{"compound": "Pt3CoHf2Si4", "space_group": "C222", "method": "PW91", "remark": "doubtful: the smearing may have much effect on the result", "net magnetic moment [μB per atom]": 0.07}
{"compound": "FeTa3S6", "space_group": "P6322", "system": "[0001] axis strained uniaxially by -1%", "method": "GGA-PBEsol", "net magnetic moment [μB per atom]": 0.05}
{"compound": "Co2KCsF8", "space_group": "P4/nmm", "method": "PBE+U", "net magnetic moment [μB per atom]": 0.00}
{"compound": "Li7Co3Mn2O12", "space_group": "C2/m", "method": "r²SCAN", "net magnetic moment [μB per atom]": 0.25}
{"compound": "nickel monoxide (NiO)", "space_group": "Pmn21", "system": "in the SnO lattice", "method": "DFT-LDA", "net magnetic moment [μB per atom]": 0.00}
{"compound": "MnNbSi", "space_group": "P-62m", "system": "(0001) plane strained biaxially by +1.5%", "method": "GGA-PBEsol", "net magnetic moment [μB per atom]": 0.20}
{"compound": "manganese dioxide (MnO2)", "space_group": "P42nm", "system": "(001)-plane biaxial strain: +2%, cell clamped out of plane", "method": "GGA-PBE", "net magnetic moment [μB per atom]": 0.00}
{"compound": "Ba2RuTaO6", "space_group": "P4/mmm", "method": "RPBE", "net magnetic moment [μB per atom]": 0.10}